Computed values

HISS+SOC gives PbSnTeSe [P21/m] ([100]–[010] shear strain: +2.4%) (remark: doubtful: the cell may not be fully relaxed) a calculated bandgap of 0.67 eV.